PBEsol ΔSCF on r2SCAN+rVV10 geometries predicts that a surface O atom (bonded to Si, and to Si of the adsorbate; 0.3 Å below the adsorbate-free surface's top heavy atom) beside the adsorbed product of the step O-SiMe2Cl* + O3 → O-SiMeCl(OOOMe)* (earlier: SiMe2Cl2 binds at O-H and loses Cl as HCl) on (101) surface of α-cristobalite SiO₂ with a single-silanol density of 4.9 nm⁻² (coverage 0.61 per nm²) (remark: its lab check passed, but had no case like this; the product may have lower forms) has a BE(O 1s) relative to E_vac of the surface prior to adsorption (single-line experimental calibration) of 537.95 eV and an O 1s core-level shift with respect to the substrate line of 0.01 eV. RPBE-D3//r2SCAN+rVV10 predicts that SiHCl₃ on hydroxylated rutile SnO₂(110) (4.7 terminal OH, 4.7 bridging OH per nm²) (coverage 0.78 per nm², intact) (remark: not checked against measurements; depends on the slab's thickness) has an adsorption energy, negative when adsorption is favourable of -0.42 eV. r2SCAN on r2SCAN+rVV10 geometries predicts that intact adsorbed AlMe2Cl on TiO₂(101) (anatase, clean surface) (coverage 0.86 per nm²) has an adsorption-induced vacuum level shift ΔE_vac (relative to the surface without adsorbate) of 0.29 eV. HSE06 hybrid DFT gives hafnium-site aluminum adjacent to hafnium-site gallium in HfZrO₄ (No. 7) (polar orthorhombic phase, Hf and Zr in alternate (001) planes, charge -1, spin 1/2, about C1 symmetry, nucleus: O with 1 Ga at 1.90 Å, 1 Zr at 2.16 Å and 1 Hf at 2.22 Å, 2.91 Å from the atom with the most spin) (remark: this charge is never the stable one) a ¹⁷O Fermi contact term of -4.77 MHz, a ¹⁷O anisotropic HFCC A_aniso (A∥ = A_iso + 2A_aniso) of -4.21 MHz, a ¹⁷O NQCC of -4.06 MHz, a nuclear quadrupole coupling asymmetry η of 0.69, an integrated spin magnetization in the atom's Voronoi volume of 0.022 electrons and an atomic s spin population ρs (PAW sphere) of 0.001 electrons. ωB97M-V/SMD//B3LYP-D4 predicts that HF-mediated Si–N bond cleavage in the Si(OH)₃-NHSiH₃ cluster model of SiN_x in water (4 further explicit waters, etchant at 1 mol/L, associative path) (remark: this method missed its lab check) has an E_elec(RC) rel. to isolated reactants of -41.9 kJ/mol, an electronic energy of the first transition state (Si-F bond formation) relative to the separated reactants of -27.3 kJ/mol, a ΔE_elec of the intermediate (adduct) vs. separated reactants of -90.6 kJ/mol, an electronic energy of TS2 (Si-N bond cleavage) relative to the separated reactants of -66.9 kJ/mol and an electronic energy of the post-reaction complex with respect to the separated reactants of -96.9 kJ/mol. CCSD(T)//ωB97X-D3(BJ) gives the gas-phase ionizing electron–AsH₂(NiPr₂) collision yielding AsH₂ + NiPr₂⁺ + 2e (fragment ion rearranged) (remark: not checked against measurements) a thermodynamic threshold energy at 0 K of 6.86 eV. r2SCAN on r2SCAN+rVV10 geometries gives a Cl atom (in Cl3Ti; bonded to Ti, and to Ge of the surface) of the adsorbed product of the step TiCl4 → TiCl3* + Cl* on pristine p(2×2)-reconstructed Ge(100) with buckled dimers (coverage 0.78 per nm²) (remark: the product may have lower forms) a ground-state Bader charge of Cl of -0.59 e, a Cl Bader charge (core-hole state, incl. hole charge) of 0.01 e and a screening electrons gained by the adsorbate with the core hole (Bader count, which overstates charge transfer) of 0.39. PBEsol on r2SCAN geometries gives one impact of a neutral 15 eV Ar atom on freestanding 1LG (incident along the normal, on a line that passes 1.10 Å from C at the top and 1.11 Å from C at the top, slab at 0 K, at the moment of the greatest force on the projectile) (remark: not checked against measurements; one trajectory, not a mean) a potential energy relative to the slab at rest and the projectile at infinity of 8.54 eV. DD-PBE0 on HSE06 geometries predicts that zinc-site vanadium in wurtzite ZnO (No. 186) (charge +1, spin 1, about C3v symmetry, nucleus: Zn with 4 O at 1.95 to 2.04 Å, 3.22 Å from the atom with the most spin, mean of 3 alike) has a quadrupole coupling constant of ⁶⁷Zn of 13.7 MHz and an integrated spin magnetization in the atom's Voronoi volume of 0.002 electrons. r2SCAN+rVV10 predicts that a gain peak (mostly the antisymmetric C-H stretch of CH3 bonded to N; the lower in wavenumber of 2 such) in the infrared difference spectrum (after less before, reacting groups only, field normal to the surface, 20 cm-1 line width) of the step Si-H* + Hf(NMe2)4 → Si-Hf(NMe2)3* + HNMe2 on 4H-SiC(0001) with 1 ML of H atop the surface Si atoms (1.0 nm² cell) (remark: not checked against measurements; the product may have lower forms) has an IR intensity gain per cell, expressed as a single line of equal peak height of 130 km/mol. r2SCAN ΔSCF on r2SCAN+rVV10 geometries predicts that a surface Ru atom (bonded to 6 Al and 4 Ru, and to 3 C of the adsorbate; 0.4 Å above the adsorbate-free surface's top heavy atom) beside intact adsorbed (2,4-dimethylpentadienyl)(ethylcyclopentadienyl)ruthenium on pristine RuAl(110) (coverage 1.00 per nm²) (remark: its lab check passed, but had no case like this; partly dissociated, with a bond stretched by over 18%) has a Ru 3d5/2 core-level shift with respect to the substrate line of 0.77 eV, an initial-state contribution to the Ru 3d5/2 core-level shift relative to the substrate peak of 0.70 eV and a final-state contribution to the Ru 3d5/2 core-level shift relative to the substrate peak of 0.07 eV. r2SCAN meta-GGA gives GaP (No. 216) (in shear on (111) along [-1-12], other stresses relaxed) a Cauchy shear stress at 1.4% shear strain of 0.68 GPa, a Cauchy shear stress at 3.5% shear strain of 1.76 GPa, a Cauchy shear stress at 7% shear strain of 3.65 GPa, a Cauchy shear stress at 10.5% shear strain of 5.64 GPa, a Cauchy shear stress at 14% shear strain of 7.70 GPa and a Cauchy shear stress at 17.5% shear strain of 9.74 GPa. rev-vdW-DF2 gives the band of the bend of GeH bonded to Ge and two Si (2 modes per cell) at the reacting site after the step SiH3CH3(g) → SiH2CH3* + H* (at two bonded surface atoms (bare Ge and bare Ge)) on Si(110) surface with all other sites capped by H (1.3 nm² cell) (remark: not checked against measurements; the product may have lower forms) an out-of-plane IR intensity per cell of 1.1 km/mol. LAK on r2SCAN geometries predicts that an In atom (bonded to 5 O at 2.07 to 2.23 Å) (the higher in coupling of 2 such) in a-InGaZnO (In:Ga:Zn = 2:3:1) (defect-free, quenched sample 4) (remark: such values missed their lab check, which had only other elements; a learned potential made the glass) has a ¹¹⁵In NMR quadrupolar coupling parameter C_Q of 322 MHz. r2SCAN molecular dynamics predicts that the recoil ejection of GaCl from the surface of a-InGaZnO₄ dosed with 6.0 HCl per nm², starting from the bare surface (kick along the outward normal to the group GaCl as a whole with ligands that it shared with its neighbours, which has 4 Ga-O and 1 Cl-Zn bonds to the surface and whose Ga lies 3.52 Å below the highest atom, 1.16 nm² cell at 0 K, one trajectory after a recoil of 14.28 eV, the departing fragment being the kicked atoms with any ligands that hung on them, less any that have broken away) (remark: may be off, as the trajectory didn't conserve energy well; a learned potential made the glass) has an upward displacement of the departing fragment at t = 106.3 fs of 3.51 Å, an upward displacement of the departing fragment at t = 133.3 fs of 4.02 Å, an upward displacement of the departing fragment at t = 167.8 fs of 4.51 Å, an upward displacement of the departing fragment at t = 202.3 fs of 5.02 Å and an upward displacement of the departing fragment at t = 248.8 fs of 5.51 Å. r2SCAN with HSE06 band edges gives interstitial Cr in Si2CN4 (Aea2) (remark: a lower state may be missing; such peaks were too low in GaN) a peak photon energy emitted if hole capture by the 0 charge state is radiative of 1.44 eV. DD-PBE0 on r2SCAN geometries gives Co_i in amorphous GeO₂ (Fermi level at mid-gap) (remark: not checked against measurements; a learned potential made the glass) a stable charge state q of 2 e. r2SCAN meta-GGA gives an In atom (with a share of the trapped electrons; neighbours O at 2.23, 2.25, 2.28, 2.28 and 2.39 Å; nearest metal Ga at 2.65 Å; 2.62 Å from the defect) at interstitial H (charge -1; as a hydroxyl; nearest metals Ga at 2.4 Å, In at 2.5 Å, In at 2.6 Å, Ga at 2.9 Å and In at 3.1 Å) in a-InGaZnO (In:Ga:Zn = 3:1:1) (remark: a learned potential made the glass; it may ionize in a larger cell; metals trap two of the electrons, and in HSE06 such forms are almost never as stable as charge +1; includes a lasting rearrangement of the glass) a ns(defect) − ns(no defect) within the same atom's sphere of 0.10. HSE06 ΔSCF on r2SCAN geometries predicts that a Ga atom (with a share of the trapped electrons; neighbours O at 1.86, 1.87 and 1.92 Å; nearest metal Ga at 2.43 Å; 1.75 Å from the defect) at an O vacancy (charge 0; the missing O was bonded to 2 Ga and 1 Zn; nearest metals Ga at 1.4 Å, Ga at 1.7 Å, Zn at 2.3 Å, Ga at 3.1 Å and Ga at 3.1 Å) in amorphous Ga-Zn oxide (Ga:Zn = 2:1) (remark: not checked against measurements; a learned potential made the glass) has a Ga 2p core-level shift (CLS) from the mean Ga binding energy in the pristine film of -0.68 eV. rev-vdW-DF2 predicts that the band of the bend of NH bonded to two Si (the 3rd highest in wavenumber of 4 such; one mode per cell) at the reacting site after the step N-H* + SiCl4 → N-SiCl3* + HCl on β-Si3N4(0001) with 6.0 NH2 and 6.0 NH per nm² (1.5 nm² cell) (remark: such values missed their lab check in r2SCAN+rVV10; the product may have lower forms) has a harmonic normal-mode frequency of 1150 cm^-1. transition-state theory on rev-vdW-DF2 with r2SCAN+rVV10's prefactor gives one adsorbed Ga atom on the bare (110) surface of GaAs (remark: the same calculation in r2SCAN+rVV10 missed its lab check on barriers) an adatom hop rate per path along the second-easiest diffusion direction at 25 °C of 35000 s⁻¹, an adatom hop rate per path along the second-easiest diffusion direction at 100 °C of 1.2e+06 s⁻¹, an adatom hop rate per path along the second-easiest diffusion direction at 250 °C of 7.3e+07 s⁻¹ and an adatom hop rate per path along the second-easiest diffusion direction at 400 °C of 7e+08 s⁻¹. B2GP-PLYP-D3(BJ)//ωB97X-D3(BJ) predicts that the gas-phase dissociative electron attachment e⁻ + Ti(MeCp)H3 → Ti(MeCp)H2⁻ + H (remark: not checked against measurements) has a thermodynamic threshold energy at 0 K of 1.67 eV. RPBE on r2SCAN geometries predicts that Pt_i in amorphous WSi₂ (relaxed from the largest voids, mean over sites) (remark: the same calculation in r2SCAN missed its lab check; a learned potential made the glass; single hops understate the barrier to diffusion) has a minimum single-hop barrier of 1.00 eV and an E_sol at the saddle point of the easiest hop, referenced to bulk Pt of -0.29 eV. HSE06 hybrid DFT predicts that oxygen-site nitrogen adjacent to copper-site zinc in cuprite (Cu₂O) (in its lowest form at each charge) (remark: not checked against measurements) has an Ω_rel at q = 0 of 1.0 Å^3, a dE_f/dε for biaxial strain in the (001) plane, tension positive, q = 0 of -2 meV/%, a strain derivative of the defect formation energy for uniaxial stress along [110] (tensile strain positive), charge state 0, minimum over defect orientations of -3 meV/% and a dE_f/dε for uniaxial stress ∥ [110] (ε > 0 in tension, q = 0, max. over orientations) of 2 meV/%. HSE06 on r2SCAN geometries predicts that an O atom (bonded to 1 In and 3 Zn; 3.02 Å from the defect) at an O vacancy holding one H (charge +1; as H on metal; the missing O was bonded to 2 In and 2 Zn; nearest metals Zn at 2.0 Å, Zn at 2.0 Å, In at 2.2 Å, In at 2.9 Å and Zn at 3.2 Å) in amorphous In-Zn-O with In:Zn = 1:5 (remark: such values missed their lab check; a learned potential made the glass) has a ¹⁷O quadrupolar coupling constant C_Q of 2.58 MHz. r2SCAN+rVV10 predicts that wurtzite ZnO with 8.33% of the anions replaced by S (stress-free, Zn48O44S4 cell) (remark: this method missed its lab check) has a high-frequency relative permittivity ε∞ perpendicular to c of 4.50 and an εzz^∞ (z ∥ c) of 4.65. DD-r2SCAN predicts that As on O's site in monoclinic ZrO2 (P21/c) (on the O site with 4 Zr neighbours at a mean 2.21 Å, net spin 0 μB at charge +3 and 1 μB at charge +2, in a metastable form at charge +2) (remark: it has rearranged away from the named sites; one charge is never the lowest (negative U); such values missed their lab check) has a Franck–Condon relaxation energy in charge state +3 after a vertical transition from charge state +2 of 0.97 eV, a Huang–Rhys factor in charge state +3, starting from the geometry of charge state +2 of 20, a ħΩ (charge +3, +3/+2 configuration coordinate) of 41 meV and a ħΩ (charge +2, +3/+2 configuration coordinate) of 38 meV. HSE06 hybrid DFT gives magnesium-site rhodium in MgZnSe₂ (No. 115) (an ordered alloy) a lower end of the stable charge-state range of -1 e. r2SCAN+rVV10 predicts that a neutral As atom on N's site in AlN (0001) surface, H-covered (H on three top atoms in four, 1.00 nm² cell) (remark: includes a rearrangement of the surface) has a mean length of the As atom's bonds to the host (in the second atomic layer) of 2.36 Å and a mean length of the As atom's bonds to the host (in the fourth atomic layer) of 2.33 Å. DFT (PBEsol) predicts that antisite disorder in AuAl2 (Fm-3m) (long-range order parameter 0.00, where 1 is ordered and 0 random) (remark: the lattice partly rebuilt itself on relaxing; a cell changed shape, which a film might not allow; not fully relaxed) has a density of states at the Fermi level of 0.31 states/(eV atom) and an excess energy per atom over the defect-free crystal of 0.274 eV per atom. HISS predicts that yttrium-site bismuth in cubic Y₂O₃ (on the Y site with 6 O neighbours at a mean 2.28 Å, net spin 1 μB at charge +1 and 0 μB at charge 0) (remark: one charge is never the lowest (negative U); such values missed their lab check) has an emission FWHM at 0 K for electron capture in charge state +1 of 0.66 eV. ωB97M-V/SMD//B3LYP-D4 predicts that the second intermediate of Sc–O bond scission in Sc(OH)F(H₂O)–OSc(OH)₂(H₂O) (Sc₂O₃ cluster model) by aqueous H₂O₂ with an unbroken O–O bond (3 further explicit waters, etchant at 1 mol/L, a path on which the metal first binds the new group; at this point: with the bond whole and a new group other than water on the metal) has a Wiberg bond index of the Sc–O bond to the leaving group of 0.47, an IAO atomic charge at the Sc centre of 1.39 e and an IAO partial charge of the leaving oxygen atom of -0.82 e.